Simulation summary

With r2SCAN+rVV10, we obtain for the reaction NH2* + H2O → OH* + NH3 (surface group's replacement) on amorphous Si2N2O with 1.7 NH2, 3.4 OH and 3.4 NH per nm² (simulation cell of area 1.18 nm²) (remark: not checked against measurements; its edge-sharing tetrahedra may be unusually reactive; one patch of a glass that a learned potential made) a ΔE‡ relative to the adsorbed reactants of 1.23 eV, a transition state energy E<sub>TS</sub> referenced to the non-interacting reactants of 0.31 eV and an E<sub>a</sub>,rev (from adsorbed products) of 0.83 eV.
Calculations on the fcc Cu Σ5(210)[001] symmetric tilt grain boundary with substitutional Ni (GB coverage of one Ni atom per 0.14 nm², uniaxial strain along the GB normal at 0 K with no lateral strain, 30-site bicrystal supercell, shortest dimension 3.6 Å, 12 Å between GBs, zero strain at the solute-free bicrystal length, positive in tension) with RPBE (remark: the boundary hardly binds this guest, so it's unlikely to reach this coverage; not fully relaxed) yield a normal stress at 17.25% elongation of 9.5 GPa and a normal stress at 18% elongation of 9.4 GPa.
Calculations on a surface Hf atom (bonded to 5 O, and to Cl of the adsorbate; 0.6 Å below the adsorbate-free surface's top heavy atom) beside intact adsorbed HfCl4 on bare monoclinic-phase HfO<sub>2</sub> (001) substrate (at a coverage of 0.95/nm²) with r2SCAN+rVV10 (remark: the surface is metastable, as it has a lower form; partly dissociated, with a bond stretched by over 18%; a bond of the surface opens) yield a d<sub>min</sub>(Hf–O) of 1.95 Å, a maximum Hf–O bond length of 2.47 Å and an interatomic distance of the Hf-Cl bond (substrate to adsorbate) of 2.57 Å.
With DFT-HSE06, we obtain for a phosphorus-for-silicon substitution neighboring a hafnium-for-silicon substitution in α-quartz SiO<sub>2</sub> (P3<sub>2</sub>21, #154) (charge 0, spin 1/2, about C1 symmetry, nucleus: O with 1 Si at 1.62 Å and 1 P at 1.65 Å, 1.65 Å from the atom with the most spin) (remark: this charge is never the stable one) a ¹⁷O A-tensor eigenvalue of smallest magnitude of -155 MHz, an intermediate-magnitude principal value of the ¹⁷O hyperfine tensor of -156 MHz, a ¹⁷O principal hyperfine coupling constant (largest in magnitude) of -220 MHz and a core spin-polarisation contribution to A<sub>iso</sub>(¹⁷O) of 14.7 MHz.
With LAK on r2SCAN geometries, we obtain for Mn-doped 4H-SiC (P6₃mc, 1.3×10²¹ cm⁻³, 2.78% of Si sites substituted) (ordered array of neutral impurities on quasi-cubic (k) sites, 4 nearest-neighbor C, pure host's r2SCAN lattice, local symmetry 3m, spin-orbit coupling neglected) (remark: not checked against measurements; another form is close in energy, and other methods may prefer it) an E<sub>V</sub>(doped) − E<sub>V</sub>(undoped) with the host cores aligned of -0.106 eV, a spectral weight retained by the valence band edge of 84 %, a percentage contribution of manganese to the valence band maximum (VBM) of 1.7 % and a valence band edge spin splitting (minority minus majority) of 0.035 eV.
Calculations on an In atom (with a share of the trapped electrons; neighbours O at 2.08, 2.14, 2.23 and 2.28 Å; nearest metal In at 2.76 Å; 2.11 Å from the defect) at an O vacancy with one H 3.6 Å away (charge -1; as H on metal; the missing O was bonded to 2 In and 1 Zn; the metals nearest to the vacant site are In at 1.6 Å, In at 2.1 Å, In at 2.2 Å, Zn at 2.6 Å and Zn at 3.1 Å) in amorphous In-Ga-Zn oxide (In:Ga:Zn = 3:1:1) with r2SCAN ΔSCF (remark: not checked against measurements; a learned potential made the glass; it may ionize in a larger cell; metals trap two of the electrons, and in HSE06 such forms are almost never as stable as charge +1; without the cell's charged background, about 0.2 eV higher per unit of positive charge) yield a ΔBE(In 3d) relative to the In mean in the defect-free film of -0.40 eV.
Calculations on an O atom (of a hydroxyl; neighbours Zn at 2.02 Å (which has 5 O), In at 2.17 Å (5 O), In at 2.54 Å (6 O); H at 1.007 Å; 1.01 Å from the defect) at interstitial H (charge -1; as a hydroxyl; nearest metals Zn at 2.3 Å, In at 2.6 Å, Ga at 2.8 Å, In at 2.9 Å and Zn at 3.0 Å) in amorphous In-Ga-Zn oxide (In:Ga:Zn = 5:1:3) with DFT-r2SCAN (remark: not checked against measurements; a learned potential made the glass; it may ionize in a larger cell; metals trap two of the electrons, and in HSE06 such forms are almost never as stable as charge +1; without the cell's charged background, about 0.2 eV higher per unit of positive charge; with the core hole its sign may differ) yield an initial-state O 1s core-level binding energy shift relative to the O average in the defect-free film of 0.46 eV and an O 1s binding energy shift without final-state effects, relative to the same atom in the absence of the defect of 0.49 eV.
Calculations on the reaction Na-O + NH3 → Na-NH2 + H-O of one molecule with one Na-O bond in Na<sub>2</sub>Si<sub>2</sub>O<sub>5</sub> in the amorphous state (attack at Na in 5-fold O coordination, breaking a typical 2.28 Å bond to O, which has 1 Si and 3 Na nearest neighbors and bond angles of 86°, 99° and 134° with that bond) with r2SCAN on r2SCAN+rVV10 geometries (remark: the same calculation in r2SCAN+rVV10 missed its lab check on reaction energies; a learned potential made the glass; other bonds change too; the search is unsure in glasses with a metal; includes a lasting rearrangement of the glass) yield an energy of reaction from the separated gas molecule and glass, negative when energetically favored of 1.75 eV.